Calculations on (cyclopentadienyl)tris(dimethylamido)hafnium adsorbed on a full inhibitor layer of iodoethane (bound by EtI → C2H4* + I* + ½ H2; 2.7 per nm²), less one molecule per cell, on bare tungsten(110) (simulation cell cross-section 1.48 nm²) with r²SCAN+rVV10 (remark: the inhibitors move aside, over an unknown barrier; the reference layer relaxed to a lower form) yield a shortest distance from the molecule's C to the surface's W of 2.29 Å, a height of the precursor Hf atom above the topmost heavy atom of the undisturbed layer of 2.5 Å and a Bader net charge of the adsorbate of -0.53 e.
Calculations on the production of SH⁻ plus La(SH)2 by dissociative attachment of a free electron to vapor-phase La(SH)3 with B2GP-PLYP-D3(BJ)//ωB97X-D3(BJ) (remark: not checked against measurements) yield a thermodynamic energy threshold E_thr at 0 K of 1.82 eV.
Calculations on MoO(CH2CHCH2)* → Mo(CH2CHCH2)* + O* on Mo(110) with optB88-vdW//rev-vdW-DF2 (remark: this method puts whole depositions too far uphill) yield a reaction energy for separately adsorbed reactants and products of 0.12 eV.
Calculations on the (111) twin boundary in MnP-type NiSi with RPBE (remark: not checked against measurements; the cut leaves faces that lie above the crystal's plain ones) yield a work of separation (W_sep) of 2.44 J m⁻².
With r²SCAN with HSE06 band edges, we obtain for a Pd atom occupying a Si lattice site (Pd_{Si}) in ordered Ge0.25Si0.75 (P-4m2) (ordered alloy, 1c site with 4 Si nearest neighbors at an average distance of 2.36 Å) (remark: this method missed its lab check on levels) a zero-phonon line (ZPL) for electron capture at q = +1 of 0.62 eV.
With r²SCAN+rVV10, we obtain for polar orthorhombic HfO2 (space group Pca2_1) with 6.25% of the cations replaced by Al and 6.25% by Nb (σ = 0, one Hf28Al2Nb2O64 SQS supercell, coherent polarization reversal with polar/spacer layer exchange) a volume per cation at the transition state of 34.43 Å3 and a theoretical bandgap energy (at the transition state) of 3.85 eV.
Calculations on [Hf(OH)4(H2O)2](aq) + HSO3⁻(aq) + H⁺(aq) ⇌ [Hf(SO3)(OH)2(H2O)3](aq) + H2O (ligand, in any protonation state: sulfite) with r²SCAN-D4/SMD//B3LYP-D4 with no outer waters and a literature proton hydration energy (remark: not checked against measurements, and ωB97M-V/SMD's mean absolute error on binding constants is 8.1 log units) yield a log K_eq at 25 °C of 9.1.
Calculations on the reaction BH2* → BH* + H* (decomposition of an adsorbed fragment; the group's H moves to a surface Si atom that is three or more bonds from its site, and its B atom bonds to a surface Si atom that is two bonds from its site) at the two atoms of one dimer (Si-BH2 and Si-H) on otherwise clean Si0.5Ge0.5(001)-2×1, strained to the lattice of Si (−2.0%) (2.36 nm² cell) with r²SCAN+rVV10 (remark: a state with two lone dangling bonds may have a lower, spin-polarized form; one random arrangement of the alloy; the surface rearranged as it relaxed) yield a new H-Si bond length in the product of 1.49 Å and a new B-Si bond length in the product of 1.98 Å.
Calculations on the reaction F* + aniline → NHPh* + HF on fluorine-functionalized amorphous SiO2 at a coverage of 4.1 F/nm² (simulation cell cross-section 1.45 nm²) with optB88-vdW//r²SCAN+rVV10 (remark: r2SCAN+rVV10 missed its lab check on barriers; one patch of a glass that a learned potential made; the slab has a lower form) yield a reaction barrier from the adsorbed state of 1.54 eV and an energy of the transition state with respect to the separated reactants of 0.66 eV.
Calculations on the gas-phase reaction CoCp(CO) + Si(OH)(CH3)(OSiH3)2 → CoH(OSi(CH3)(OSiH3)2)Cp(CO) (second reactant: a molecular model of a silanol beside a methyl; surface modeled: a low-k organosilicate) with transition-state theory with Eckart tunneling on PBE0-D3(BJ)//ωB97X-D3(BJ) (remark: not checked against measurements; needs a change of spin, so may be far slower) yield a log10 of the singlet-channel high-pressure limiting rate coefficient in cm³ molecule⁻¹ s⁻¹ at 100 °C of -29.8, a log10 of the singlet-channel high-pressure limiting rate coefficient in cm³ molecule⁻¹ s⁻¹ at 200 °C of -27.4, a log10 of the singlet-channel high-pressure limiting rate coefficient in cm³ molecule⁻¹ s⁻¹ at 300 °C of -25.7 and a log10 of the singlet-channel high-pressure limiting rate coefficient in cm³ molecule⁻¹ s⁻¹ at 400 °C of -24.5.
Calculations on the gas-phase dissociation Ru(dmpd)2 → Ru(dmpd) + dmpd (dmpd: 2,4-dimethylpentadienyl) with B2GP-PLYP-D3(BJ)//ωB97X-D3(BJ) (remark: not checked against measurements; spin-contaminated) yield a bond strength (BDE, 0 K) of 5.30 eV.
Calculations on a single gas-phase pair of neutral Ni and Zr atoms (lowest electronic state obtained, classical binary collision, repulsive part of the potential only, energy in the centre-of-mass frame) with scalar-relativistic MP2 (remark: not checked against measurements; less sure, as one determinant describes the pair poorly; far from CCSD(T), as second order isn't enough) yield a diffusion cross section at 100 eV of 3.63 Å², a diffusion cross section at 300 eV of 2.36 Å², a diffusion cross section at 1000 eV of 1.36 Å² and a diffusion cross section at 3000 eV of 0.723 Å².
Calculations on gaseous Cu(thd) (name: (2,2,6,6-tetramethyl-3,5-heptanedionato)copper) with ωB97M-V without VV10//ωB97X-D3(BJ) (remark: not checked against measurements) yield a mean static electronic polarizability ⟨α⟩ of 24.7 Å3.
With HSE06, we obtain for a Si dangling bond (backed by two Si and one O) near the interface of Al2O3 on Si(001) (0.6 Å into the Si from interface 1, the upper (001) face of Si against Al2O3, total charge 0, reaction: Si• + H2O → Si-OH + H) (remark: one path at one site in one model; the released atom ends up bonded, not free; an end point may not be fully relaxed; the path dips below its start; not checked against measurements) an energy of reaction (final minus initial state) of -0.46 eV.
Calculations on atomic F adsorbed on GaN(0001), with three Cl for every four top Ga atoms (surface concentration 0.95E14 cm-2) with r²SCAN+rVV10 (remark: not checked against measurements; the slab has an unscreened polarization field; at best metastable, as a reacted form is lower in r2SCAN+rVV10) yield an E_slab+ads − E_slab − E_ads,free of -2.53 eV and a binding energy relative to ½ F2 (negative = more stable than ½ F2) of -1.67 eV.
With r²SCAN+rVV10//rev-vdW-DF2, we obtain for *CCHCHCHCHC → *CCHCHCHCC + *H on Ir(111) predosed with oxygen to 5.8 atoms nm⁻² (cell cross-section 1.03 nm^2) (remark: the same calculation in rev-vdW-DF2 missed its lab check on clean surfaces' barriers; the barrier may be too high, as the path starts above the reactants' lowest state) a forward activation barrier from the adsorbed reactant of 1.67 eV, an activation energy of the reverse reaction from the separately adsorbed products of 1.43 eV and a transition-state destabilization relative to the clean surface, both energies referenced to the gas (positive = less stable) of 1.33 eV.
With LDA, we obtain for RP-phase Ca2HfO4 ((001) film at +2% biaxial strain, space group Pbca, the ideal Ruddlesden-Popper cell's axes a ≤ b, single domain at 0 K and fixed strain) (remark: not checked against measurements) a secant permittivity along the film normal between ±1 MV/cm of 13.2, an induced out-of-plane polarisation at a field of 1 MV/cm of 1.08 μC/cm² and an out-of-plane energy storage density at 1 MV/cm of 0.54 J/cm³.
Calculations on a free-standing HfO2 slab (parent phase: polar orthorhombic Pca21, orientation: (111), cation layers: 5) (P ∥ c, 1 H2O(ads) per face and 1 H⁺ transferred (+ face → − face) per 45 Å² cell) with r²SCAN+rVV10 (remark: not checked against measurements; sensitive to the arrangement of H; the k-mesh can miss a band edge) yield an electron affinity from the bulk CBM at the positive polar surface of 2.05 eV and a bulk-referenced electron affinity (negative polarization face) of 1.41 eV.
Calculations on an H atom (no metal; nearest O at 2.91 and 3.33 Å; H at 0.747 Å) at an O vacancy holding two H (charge +1; as H2; the missing O was bonded to 1 Ga and 2 Zn; nearest metals Ga at 1.8 Å, Zn at 2.6 Å, Zn at 2.8 Å, In at 3.1 Å and Ga at 3.7 Å) in amorphous InGaZnO4 of low density (4.75 g/cm³) with HSE06 on r²SCAN geometries (remark: a learned potential made the glass; the structure isn't a minimum in HSE06; this form is never the stable one in HSE06) yield a site-projected s spin magnetisation (PAW sphere) of 0.001 electrons.
Calculations on the ligand exchange reaction [Ga(H2O)6]³⁺ + C2H2N3⁻ → [Ga(C2H3N3)(OH)(H2O)4]²⁺ + H2O in water (ligand, in any protonation state: 1,2,3-triazole) with PBE0-D3(BJ)/SMD//B3LYP-D4 with no outer waters (remark: the same calculation in ωB97M-V/SMD missed its lab check; the method's mean absolute error on like measurements is 8.8 log units) yield a log10 of the complex formation constant at 25 °C of 18.9.
With PBE0-D3(BJ), we obtain for the gas-phase reaction InH2(OEt) → InH3 + MeCHO (remark: not checked against measurements) a reaction enthalpy change, ΔH_rxn (298 K) of 102.1 kJ mol⁻¹ and a reaction entropy ΔS_r (298 K, 1 bar) of 140 J/(mol K).
With PBEsol ΔSCF on r²SCAN+rVV10 geometries, we obtain for a Hf atom (in Cl3Hf; bonded to 3 Cl, and to O and Ru of the surface) of the adsorbed product of the step HfCl4 → HfCl3* + Cl* on Ru(0001), with a quarter layer of O in hcp hollows (2×2) (coverage 0.99 per nm²) (remark: not checked against measurements; the product may have lower forms; less sure for a transition metal in a compound) a Hf 4f7/2 binding energy shift relative to Hf bonded to 4 Cl in gas-phase HfCl4, with the work function of the adsorbate-free surface added of -3.19 eV.
Calculations on the surface reaction AlH2(Me-amd)(ads) → AlH2(ads) + Me-amd(ads) on Al/Rh-terminated RhAl(110) (Me-amd: N,N'-dimethylacetamidinate) with RPBE//rev-vdW-DF2 (remark: only an estimate, as no saddle converged; further bonds break past the saddle) yield a forward activation barrier from the adsorbed reactant of 2.08 eV and a transition-state energy relative to the gas-phase reactant of -0.46 eV.
Calculations on the B interstitial (B_{i}) in Si with G0W0@r²SCAN + r²SCAN relaxation energies (remark: a lower state may be missing; the guest may have taken a host atom's site; not converged with the cell's size; not checked against measurements) yield a (−1/+1) CTL above the VBM of 1.06 eV.
With r2SCAN, we obtain for an O atom (bonded to 3 In; 2.85 Å from the defect) at an O vacancy holding one H (charge +1; as H on metal; the missing O was bonded to 3 In and 1 Zn; nearest metals Zn at 1.9 Å, In at 2.2 Å, In at 2.4 Å, In at 2.6 Å and In at 3.5 Å) in a-In–Ga–Zn–O with cation ratio In:Ga:Zn = 2:1:1 (remark: not checked against measurements; a learned potential made the glass; without the cell's charged background, about 0.2 eV higher per unit of positive charge; with the core hole its sign may differ) an initial-state ΔBE(O 1s) vs. the O mean in the defect-free film of -0.33 eV and an initial-state oxygen 1s core-electron binding energy minus that of the same atom without the defect of 0.22 eV.
Calculations on diffusion of Zn-site Ga via Zn vacancies in ZnO (zinc oxide) (path: the lowest for long-range travel within one plane, charge -1) with PBEsol (remark: a rival form or path lies close; not checked against measurements) yield a lowest principal component of the activation elastic dipole tensor, transition state minus the orientation average of the ground state (positive if the crystal expands) of -10.2 eV, an intermediate principal value of the saddle-point elastic dipole tensor relative to the orientation-averaged ground state (positive = expansive) of -4.3 eV and a largest principal value of the saddle-point elastic dipole tensor relative to the orientationally averaged ground-state dipole tensor (positive for lattice expansion) of -1.1 eV.
Calculations on an isolated pair of neutral Fe and Lu atoms (lowest electronic state found, head-on collision, by centre-of-mass energy) with scalar-relativistic r²SCAN (remark: not checked against measurements) yield a closest-approach distance at 1000 eV of 0.629 Å and a closest-approach distance at 3000 eV of 0.4562 Å.
Calculations on the breakup of an adsorbed O2 molecule into 2 surface-bound oxygen atoms on the Si-terminated (011) face of PtSi (unit cell edges b < a < c) with harmonic transition-state theory on RPBE//rev-vdW-DF2 (remark: the surface itself rearranges; it probably has a faster way to split; no saddle, as the path falls straight to the products; a reactant or product has no intact minimum) yield a log10 of the reverse rate constant in s⁻¹ at 300 °C, per site at unit coverages of -10.5.
Calculations on the aqueous cleavage of the Si-N bond of Si(OH)3-N(SiH3)2 (a cluster model of silicon nitride) by water (helped by NH4⁺) (with 3 extra explicit water molecules and 1 M etchant, via an associative route) with LC-ωPBE-D3(BJ)/SMD//B3LYP-D4 (remark: this method missed its lab check; ωB97M-V's Si-N barriers are far below those from measured etch rates) yield a Gibbs free energy barrier at 25 °C (largest rise from the reactants or any preceding minimum) of 98.8 kJ mol⁻¹ and a log10 k (Eyring, per bond, k in s⁻¹, 25 °C, 1 M etchant) of -4.5.
Calculations on Sb migration by the interstitial mechanism in diamond-cubic Ge (Fd-3m) (path: the lowest for long-range travel, charge +1) with r2SCAN (remark: a rival form or path lies close; this method missed its lab check) yield an energy barrier to migration with the cell volume changed hydrostatically by -1.5% of 0.820 eV, an energy barrier to migration with the cell volume changed hydrostatically by +1.5% of 0.774 eV, an E_m at -2% biaxial (001) in-plane strain, most favourable orientation of 0.780 eV, an E_m at +2% biaxial (001) in-plane strain, most favourable orientation of 0.645 eV, a minimum hopping barrier among orientations at ε = -1% under uniaxial stress σ ∥ [110] of 0.768 eV and a minimum hopping barrier among orientations at ε = +1% under uniaxial stress σ ∥ [110] of 0.730 eV.
Calculations on the reaction Si-F + HCl → Si-Cl + HF of one molecule with one Si-F bond in fluorosilicate glass (SiOF) with 7% F (modelled as Si36F8O68) (at one 1.58 Å bond picked for a low product, with the attacked Si bonded to 1 F and 3 O, and the leaving F to 1 Si) with r²SCAN+rVV10 (remark: barely checked against measurements; the glass is a bond-switching model; probably about 0.2 eV too low, to judge by coupled cluster on molecules) yield a TS energy (relative to the isolated molecule and bare glass) of 1.47 eV and a barrier to reaction from the molecule's energetically most favourable state beside the bond of 1.86 eV.
With CCSD(T)//ωB97X-D3(BJ), we obtain for the gas-phase dissociative electron attachment e⁻ + Cu(PF3) → Cu⁻ + PF3 (remark: not checked against measurements) a thermodynamic energy threshold E_thr at 0 K of -0.87 eV.